We ran HSE06-D3(BJ)//r2SCAN+rVV10 on the reaction N-SiH2(NEt2)* + NH3 + NH3 → N-SiH2(NH2)* + HNEt2 + NH3 (co-reactant's ligand exchange; following N-H* + SiH2(NEt2)2 → N-SiH2(NEt2)* + HNEt2; the grafted Si is bonded to one NH of the surface) on β-Si3N4(0001) with 6.0 NH2 and 6.0 NH per nm² (1.50 nm² cell) (remark: r2SCAN+rVV10 missed its lab check on barriers) and found that its E(TS) − E(adsorbed reactants) is 1.23 eV, its relative energy of the TS (separated reactants = 0) is 0.53 eV and its activation barrier for the reverse reaction, starting from the adsorbed products is 1.16 eV. We ran HSE06-D3(BJ)//r2SCAN+rVV10 on the reaction SnH4(g) + H* → SnH3* + H2(g) (exchange with a surface group; the molecule's Sn atom gives one of its own H atoms to the leaving group, and takes the surface's) at a surface Si atom at a step's edge on H-terminated Si(001)-(2×1) with nonrebonded SB steps (4.73 nm² supercell) (remark: not checked against measurements) and found that its surface reaction barrier from the adsorbed reactant, E_act is 2.09 eV, its saddle-point energy relative to the separated reactants is 1.74 eV, its Ea,rev (from adsorbed products) is 2.31 eV and its Ea,overall incl. desorption (largest energy increase from any state to a later one) is 2.09 eV. We ran RPBE//r2SCAN+rVV10 on the reaction O-H* + BCl3 → O-BCl2* + HCl (first ligand exchange) on hydroxylated monoclinic HfO2(001), with 7.6 bridging OH per nm² (1.06 nm² cell) (remark: r2SCAN+rVV10 missed its lab check on barriers; a higher saddle may lie on the way; a lower path may exist) and found that its E(TS) − E(adsorbed reactants) is 0.82 eV, its relative energy of the TS (separated reactants = 0) is 0.27 eV and its Eb,rev from an intermediate state is 1.46 eV. When the ligand transfer F* + Al(CH3)3 → CH3* + AlF(CH3)2, which hands CH3 to a top La atom (originally bonded to 9 F; already with 2 CH3 in place of as many F) on LaF3(0001) surface (1.33 nm² supercell) is calculated with rev-vdW-DF2//r2SCAN+rVV10 (remark: r2SCAN+rVV10 missed its lab check on barriers; a higher saddle may lie on the way; the barrier may be largely the molecule's release from another site), the forward activation barrier starting from the adsorbed reactant is 1.68 eV, the transition-state energy vs. reactants at infinite separation is 0.41 eV and the reverse activation barrier relative to the adsorbed products is 0.47 eV. When the etch step (*Si)3CH + HCl(g) → (*Si)3CCl + H2(g) (HCl replacing H) on SiC (4H polytype, (000-1) surface, each top C singly H-terminated) (cell area 0.98 nm²) is calculated with RPBE//r2SCAN+rVV10 (remark: r2SCAN+rVV10 missed its lab check on barriers; on the hexagonally stacked one of this polytype's two terraces), the E(TS) − E(adsorbed reactants) is 3.47 eV, the relative TS energy (separated reactants = 0) is 3.53 eV, the Ea,rev (from adsorbed products) is 2.56 eV and the effective activation energy Ea,eff (largest rise from any state to any subsequent state, desorption included) is 3.53 eV. We ran PBE0-D3(BJ) on r2SCAN+rVV10 geometries on the reaction In-O + NH3 → In-NH2 + H-O of one molecule with one In-O bond in vitreous In2O3 (reaction at one typical 2.24 Å bond, where the attacked In has 6 O ligands and the departing O binds 4 In at 99°, 100° and 103° to that bond) (remark: barely checked against measurements; a learned potential made the glass; other bonds change too; probably about 0.2 eV too low, to judge by coupled cluster on molecules; the search is unsure in glasses with a metal; includes the molecule's move from another atom, where it may react more easily; the attacked bond doesn't fully break) and found that its energy barrier relative to the most stable pre-reaction complex at the bond is 0.82 eV. When the reaction SiH4(g) → SiH3* + H* (dissociative adsorption) at the two atoms of one dimer (bare As and bare As) on clean AlAs(001)-c(4×4)β (the dimer is the middle one of its block, 1.28 nm² cell) is calculated with r2SCAN+rVV10 (remark: this method missed its lab check on barriers), the E(TS) − E(adsorbed reactants) is 1.58 eV, the relative energy of the TS (separated reactants = 0) is 1.36 eV and the overall energy barrier (largest rise from any state to a subsequent one) is 1.58 eV. When the reaction O-H* + SbCl3 → O-SbCl2* + HCl (first ligand exchange) on hydroxylated α-Al2O3 substrate, (0001) face, bridging OH site density 15.3 nm⁻² (1.37 nm² supercell) is calculated with rev-vdW-DF2//r2SCAN+rVV10 (remark: r2SCAN+rVV10 missed its lab check on barriers; a higher saddle may lie on the way), the surface reaction barrier from the adsorbed reactant, E_act is 0.83 eV, the saddle-point energy relative to the separated reactants is -0.09 eV and the barrier for the back reaction out of an intermediate is 0.67 eV. When the reaction GeH3* → GeH2* + H* (decomposition of an adsorbed fragment; the group's H moves to a surface Ge atom that is three or more bonds from its site, and its Ge atom bonds to a surface Ge atom that is two bonds from its site) at the two atoms of one dimer (Ge-GeH3 and Ge-H) on (001)-(2×1) surface of Si with a Ge surface layer one atom thick, clean away from the reaction site (2.36 nm² supercell) is calculated with RPBE//r2SCAN+rVV10 (remark: r2SCAN+rVV10 missed its lab check on barriers; a state with two lone dangling bonds may have a lower, spin-polarized form), the E_act is 1.14 eV and the Ea,rev is 0.73 eV. We ran RPBE//r2SCAN+rVV10 on the reaction N-H* + GaMe3 → N-GaMe2* + CH4 (first ligand exchange) on α-cristobalite SiO2(101) slab with 4.9 surface NH2 sites per nm² (cell area 1.63 nm²) (remark: r2SCAN+rVV10 missed its lab check on barriers; the surface is metastable, as it has a lower form) and found that its E(TS) − E(adsorbed reactants) is 1.41 eV, its relative energy of the TS (separated reactants = 0) is 1.17 eV and its activation barrier for the reverse reaction, starting from the adsorbed products is 1.55 eV. We ran r2SCAN+rVV10 on the etch step (*N)(*O)2Si(OH) + H2O(g) + H2O(g) → (*O)2Si(OH)2 + *NH + H2O(g) (H2O breaking the Si-N back bond, with a second H2O as the proton's relay) on amorphous Si2N2O terminated with 1.7 NH2, 3.4 OH and 3.4 NH groups per nm² (scission of the 1.71 Å bond at the Si with starting bonds Si-O 1.62, 1.63, 1.63 Å and Si-N 1.71 Å, in-plane cell area 1.18 nm²) (remark: this method missed its lab check on barriers; a higher saddle may lie on the way; a lower path may exist; its edge-sharing tetrahedra may be unusually reactive; one patch of a glass that a learned potential made; one site of one small amorphous model; the surface is metastable, as it has a lower form) and found that its E(TS) − E(adsorbed reactants) is 1.90 eV, its relative TS energy (separated reactants = 0) is 0.29 eV and its Ea,rev (from adsorbed products) is 1.31 eV. We ran r2SCAN+rVV10 on the reaction HCl(g) → Cl* + H* (dissociative adsorption; Cl goes to the Al adatom and H to the N rest atom) at an adatom and the nearest rest atom (bare Al and bare N) on clean (2×2)-reconstructed AlN(000-1) with aluminum adatoms (1.00 nm² supercell) (remark: this method missed its lab check on barriers; no saddle was found) and found that its ΔE‡ (from the start of the path) is 0.00 eV. When the reaction O-AlCl2* + H2O → O-AlCl(OH)* + HCl (co-reactant's ligand exchange; following O-H* + AlCl3 → O-AlCl2* + HCl; the grafted Al is bonded to one O and one OH of the surface) on hydroxylated hexagonal La2O3(0001), with 10.0 OH per nm² (1.20 nm² cell) is calculated with HSE06-D3(BJ)//r2SCAN+rVV10 (remark: r2SCAN+rVV10 missed its lab check on barriers; other bonds change too; the barrier may be largely the molecule's release from another site; the products lie above the transition state; the saddle covers only part of the step; the saddle may be that of another motion), the surface reaction barrier from the adsorbed reactant, E_act is 0.96 eV, the saddle-point energy relative to the separated reactants is 0.13 eV and the Ea,overall incl. desorption (largest energy increase from any state to a later one) is 2.01 eV. When the reaction Te(C2H5)2(g) → TeC2H5* + C2H5* (dissociative adsorption) at the two atoms of one dimer (bare As and bare As) on clean GaAs(001)-c(4×4)β surface (dimer in the middle position of its block, in-plane cell area 1.28 nm²) is calculated with r2SCAN+rVV10 (remark: this method missed its lab check on barriers), the surface reaction barrier from the adsorbed reactant, E_act is 1.85 eV, the saddle-point energy relative to the separated reactants is 1.16 eV, the Ea,rev is 1.35 eV and the overall energy barrier (largest rise from any state to a later one) is 1.85 eV. When the reaction Ge-Ge + H2 → Ge-H + H-Ge of one molecule with one Ge-Ge bond in amorphous GeSe (mean over 3 typical bonds) is calculated with PBE0-D3(BJ) on r2SCAN+rVV10 geometries (remark: barely checked against measurements; a learned potential made the glass; probably about 0.2 eV too low, to judge by coupled cluster on molecules; many such bonds gave no path; a higher saddle may lie on the way), the energy barrier relative to the most stable pre-reaction complex at the bond is 1.29 eV. When the etch step (*P)2(*PH)GaBr → the surface without it + GaBr(g) (GaBr leaving; once the site has reacted with 1 HBr) on GaP (110) surface, no adsorbates (1.25 nm² supercell) is calculated with rev-vdW-DF2//r2SCAN+rVV10 (remark: not checked against measurements; a spin crossing wasn't calculated; a structure isn't fully relaxed; it's only for a move to another site; its electronic state is in doubt; the saddle may be that of another motion), the E_act is 2.65 eV and the reverse activation barrier relative to the adsorbed products is 1.12 eV. We ran r2SCAN+rVV10 on the etch step (*Ge)GeI3 → *GeI + GeI2(g) (GeI2 leaving; once the site has reacted with 2 HI) on Ge(111), with one H on each top Ge atom (1.25 nm² cell) (remark: this method missed its lab check on barriers; the saddle may be that of another motion) and found that its E_act is 0.65 eV, its Ea,reverse relative to an intermediate is 0.48 eV and its Ea,overall (largest rise from any state to a later one, incl. desorption) is 0.84 eV. When the reaction Si-N + HBr → Si-Br + H-N of one molecule with one Si-N bond in a-SiOCN containing 11 at.% H (Si40O40N18C10H14 cell) (at the bond with the lowest TS energy found) is calculated with rev-vdW-DF2 on r2SCAN+rVV10 geometries (remark: barely checked against measurements; the glass is a bond-switching model; probably about 0.2 eV too low, to judge by coupled cluster on molecules; the attacked bond doesn't fully break), the energy barrier relative to the most stable pre-reaction complex at the bond is 0.57 eV. When the reaction B-N + HCl → B-Cl + H-N of one molecule with one B-N bond in amorphous sp²-bonded BN (at the bond with the lowest transition state found) is calculated with rev-vdW-DF2 on r2SCAN+rVV10 geometries (remark: barely checked against measurements; the glass is a bond-switching model; probably about 0.2 eV too low, to judge by coupled cluster on molecules; the molecule may have easier ways to react), the energy barrier relative to the most stable pre-reaction complex at the bond is 0.03 eV. We ran RPBE//r2SCAN+rVV10 on the reaction H2O → OH* + H* (dissociative adsorption) on Ni(111) clean surface (0.83 nm² supercell) (remark: r2SCAN+rVV10 missed its lab check on barriers) and found that its surface reaction barrier from the adsorbed reactant, E_act is 1.02 eV, its saddle-point energy relative to the separated reactants is 1.00 eV and its Ea,rev is 1.06 eV. We ran ωB97M-V//r2SCAN+rVV10 on the ligand transfer F* + CH3COCl → Cl* + CH3COF, which hands Cl to a top Ga atom (originally bonded to 3 F and 2 O) on fluorinated β-Ga2O3(010) with 11.6 F/nm² (1.37 nm² supercell) (remark: r2SCAN+rVV10 missed its lab check on barriers; a lower path may exist; the barrier may be largely the molecule's release from another site; the saddle covers only part of the step; the surface is metastable, as it has a lower form) and found that its forward activation barrier starting from the adsorbed reactant is 0.31 eV and its transition-state energy vs. reactants at infinite separation is -0.89 eV. When the reaction Br* + H* → HBr (ligand's removal by adsorbed hydrogen; following HBr → Br* + H*) on bare Al(111) (1.10 nm² cell) is calculated with RPBE//r2SCAN+rVV10 (remark: not checked against measurements), the activation barrier, largest rise from a minimum to a saddle is 1.02 eV, the Ea,rev (from adsorbed products) is 0.22 eV and the Ea,overall incl. desorption (largest energy increase from any state to a later one) is 1.02 eV. We ran r2SCAN+rVV10 on the reaction Al-O + HBr → Al-Br + H-O of one molecule with one Al-O bond in vitreous Al2SiO5 (at the bond with the lowest TS energy found) (remark: barely checked against measurements; a learned potential made the glass; probably about 0.2 eV too low, to judge by coupled cluster on molecules; the search is unsure in glasses with a metal; the molecule may have easier ways to react) and found that its energy barrier relative to the most stable pre-reaction complex at the bond is 0.41 eV. When the reaction CCTBA → CO* + C11H10Co2O5* (dissociative adsorption) on Pt(111) clean surface (1.07 nm² supercell) is calculated with rev-vdW-DF2//r2SCAN+rVV10 (remark: r2SCAN+rVV10 missed its lab check on barriers; its electronic state is in doubt), the surface reaction barrier from the adsorbed reactant, E_act is 0.27 eV, the saddle-point energy relative to the separated reactants is -2.05 eV, the Ea,rev is 0.55 eV and the overall energy barrier (largest rise from any state to a later one) is 0.27 eV. When the etch step *SbH + HBr(g) → Br (on 1 Ga) + *SbH-H (HBr splitting its H-Br bond; once the site has reacted with 1 HBr) on bare (110)-oriented GaSb substrate (cell area 1.58 nm²) is calculated with HSE06-D3(BJ)//r2SCAN+rVV10 (remark: not checked against measurements; a barrierless path may exist), the E(TS) − E(adsorbed reactants) is 0.71 eV, the relative TS energy (separated reactants = 0) is -0.09 eV and the Ea,rev is 0.59 eV. When the reaction NH3(g) → NH2* + H* (dissociative adsorption) at the two atoms of one dimer (bare C and bare C) on diamond(001)-2x1, H-covered except at the site (1.01 nm² supercell) is calculated with r2SCAN+rVV10 (remark: this method missed its lab check on barriers), the surface reaction barrier from the adsorbed reactant, E_act is 0.55 eV, the saddle-point energy relative to the separated reactants is 0.32 eV and the Ea,rev is 3.23 eV. When the reaction In(CH3)3(g) → In(CH3)2* + CH3* (dissociative adsorption) at two atoms of one trimer (bare As and bare As) on clean InAs(111)B-2×2 (1.92 nm² cell) is calculated with ωB97M-V//r2SCAN+rVV10 (remark: r2SCAN+rVV10 missed its lab check on barriers), the surface reaction barrier from the adsorbed reactant, E_act is 1.42 eV, the saddle-point energy relative to the separated reactants is 0.70 eV and the overall energy barrier (largest rise from any state to a later one) is 1.42 eV. When the reaction OH* + H2S → SH* + H2O (surface group's replacement) on hydroxylated anatase TiO2(001), with 4.7 terminal OH per nm² (1.28 nm² cell) is calculated with RPBE//r2SCAN+rVV10 (remark: not checked against measurements), the surface reaction barrier from the adsorbed reactant, E_act is 1.27 eV, the saddle-point energy relative to the separated reactants is 1.13 eV, the Ea,rev (from adsorbed products) is 0.20 eV and the Ea,overall incl. desorption (largest energy increase from any state to a later one) is 1.27 eV. When the reaction Si (adatom) + Ga (top layer) → Si (top layer) + Ga (adatom) (an adatom's exchange into the top layer) on clean GaP(110) surface (1.25 nm² supercell) is calculated with rev-vdW-DF2//r2SCAN+rVV10 (remark: not checked against measurements), the activation barrier, largest rise from a minimum to a saddle is 0.55 eV and the back-reaction barrier (largest minimum-to-saddle climb) is 1.64 eV. We ran RPBE//r2SCAN+rVV10 on the reaction OH* + N2H4 → NHNH2* + H2O (surface group's replacement) on hydroxylated wurtzite ZnO(0001) (5.6 bridging OH nm⁻²) (1.08 nm² supercell) (remark: not checked against measurements; a more strongly bound state lies off this path; the polar slab has an unscreened field; the product isn't quite the equation's) and found that its surface reaction barrier from the adsorbed reactant, E_act is 0.17 eV and its Ea,overall incl. desorption (largest energy increase from any state to a later one) is 0.65 eV. When the reaction ZrCl4 → ZrCl3* + Cl* (dissociative adsorption) on non-crystalline InGaZnO4 with an adsorbate-free surface (cell area 1.16 nm²) is calculated with rev-vdW-DF2//r2SCAN+rVV10 (remark: r2SCAN+rVV10 missed its lab check on barriers; one patch of a glass that a learned potential made), the E(TS) − E(adsorbed reactants) is 0.42 eV, the relative energy of the TS (separated reactants = 0) is -2.81 eV and the Ea,rev is 0.09 eV. When the reaction AlCl3(g) + H* → AlCl2* + HCl(g) (exchange with a surface group; the molecule's Cl atom bonds to the surface group's H atom, and the rest of the molecule stays on the surface) at a surface In atom on H-terminated InN(0001) (H on 3 of every 4 surface atoms, 1.30 nm² slab cell) is calculated with r2SCAN+rVV10 (remark: not checked against measurements), the surface reaction barrier from the adsorbed reactant, E_act is 1.70 eV, the saddle-point energy relative to the separated reactants is 0.02 eV and the Ea,rev (from adsorbed products) is 0.48 eV.